{"compound": "InGaZnO4 in a low-density amorphous state at 5.53 g/cm³", "system": "Zn atom (bonded to 4 O; 3.72 Å from the defect) at an O vacancy holding one H (charge -1; as H on metal; the missing O was bonded to 1 Ga and 3 Zn; nearest metals Zn at 2.0 Å, Ga at 2.2 Å, Zn at 2.5 Å, Zn at 2.5 Å and Zn at 2.7 Å)", "method": "LAK on r²SCAN geometries", "remark": "such values missed their lab check; a learned potential made the glass; it may ionize in a larger cell; metals trap two of the electrons, and in HSE06 such forms are almost never as stable as charge +1", "QCC C_Q for Zn-67 [MHz]": 25.2}